Calculated properties

We ran HSE06 hybrid DFT on ordered Sc2Se1.5S0.5Te (C2) and found that its average nearest-neighbor distance at the 6-coordinate Sc site is 2.743 Å. When ordered Cd0.5Mg0.5Se0.25S0.75 (C2) is calculated with GGA-PBEsol, the V/N is 24.4 Å³/atom. When ordered AgMg0.5Hg0.5F3 (R-3) is calculated with r²SCAN+SOC, the electron effective mass m* is 0.48 m0. We ran rVV10 on Al4SeS3Cl4 (P1) and found that its formation enthalpy is -1.40 eV atom⁻¹. We ran r2SCAN meta-GGA on Au2O5Sc2Se2Sr3 (I4/mmm) and found that its calculated band gap Eg is 0.85 eV. When ordered CdPbS1.5Se0.5 (Pmm2) is calculated with TASK, the electron effective mass m* is 0.40 m0. We ran DFT-LDA on AuLi (P2_13) and found that its V/N is 14.2 Å³/atom. When CoAg7 (Fmmm) is calculated with GGA-PBEsol, the B0 is 125 GPa.